Computed values

InAl3As4 (P-43m), interstitial Mo, an ordered alloy; DD-RSH-CAM; distance from the Mo atom to its nearest neighbour, Al (charge +3): 2.73 Å; distance from the Mo atom to its nearest neighbour, Al (charge +2): 2.60 Å; distance from the Mo atom to its nearest neighbour, Al (charge +1): 2.57 Å; distance from the Mo atom to its nearest neighbour, Al (charge 0): 2.55 Å